First-principles data

Compound & Symmetry & Case & Method & Remark & Work function [eV] & lab value \\
\hline
Nb2Ti3C4 & C2/m & (001)-oriented surface, 6.5 Å film & HISS & - & 3.35 & - \\
ZnCu2Au & Pmmm & (110)-oriented surface, 4.4 Å film & GGA-PBEsol & doubtful & 4.80 & - \\
fluorite-type Sn2Pt & Fm-3m & (110)-oriented surface, 6.8 Å film & LDA & - & 4.66 & - \\
Pt2HfMgSr & I-4m2 & (100)-oriented surface, 8.7 Å film & HISS+SOC & - & 3.31 & - \\
Cu3Ag2 & I4/mmm & (101)-oriented surface, 8.2 Å film & r²SCAN & - & 4.30 & - \\
YbAl2Ge2 & - & (0001) film, about 14 Å thick, with In for the outermost Al & r²SCAN & - & 3.57 & - \\
RhLaGe & I41md & (110)-oriented surface, 7.6 Å film & r2SCAN+SOC & - & 3.47 & - \\
LaTlI & - & neutral La vacancy in a sheet, 24-atom cell & r²SCAN & doubtful & 4.18 & - \\
Ag4Pt7 & C2/m & (100)-oriented surface, 8.9 Å film & r²SCAN & - & 4.68 & - \\
SnVZrSe6 & Cm & isolated sheet, 1 layer & HSE06+D3(BJ) & doubtful & 6.24 & - \\
Fe & Fm-3m & (001)-oriented surface, 6.8 Å film & LDA & - & 5.11 & Fe (bcc, Im-3m): work function = 4.68 eV (single crystal, (001) face) \\
Mg3RhAg2 & P4/mmm & (110) surface, 11.2 Å film & rVV10 & - & 4.21 & - \\
Pt2TaSSe5 & Cm & isolated sheet, 2 layers & SG4 & doubtful & 4.26 & - \\
NiRu4 & Immm & (010)-oriented surface, 7.4 Å film & GGA-PBEsol & - & 5.10 & - \\
InTi4GeN2 & P-6m2 & (11-20)-oriented surface, 4.5 Å film & GGA-PBEsol & - & 3.54 & - \\
Bi2PtNi & P-3m1 & (11-20)-oriented surface, 4.3 Å film & r²SCAN & doubtful & 3.82 & - \\